Calculated properties

- thermal ALD of W on W(110) from WOCl4, then (CH3)2NNH2, doses: 10 Pa for 2 s then 100 Pa for 10 s, with 5 s purges: a mean-field microkinetic model on rev-vdW-DF2 (worse than guessing on published processes) (remark: this model missed its lab check; no growth of W, with solid C favoured; that may be false, as this functional puts deposition too far uphill) net W growth per cycle (100 °C) 0.00 atoms/nm²